* Cu diffusion in bulk Rh: r²SCAN (remark: this method missed its lab check) energy of substitutional Cu relative to the lowest-energy Cu configuration there 0.00 eV, energy of the Cu_Rh–V_Rh pair relative to the most stable Cu state there 1.79 eV